Q: What does TM give for HfCo2Ni2Ga3 (P-4m2) (remark: doubtful: the cell and its end members may not have kept one structure)?
A: The E_mix (ref. HfCo4Ga3 and HfNi4Ga3, both P4/mmm) is 23.77 meV atom⁻¹.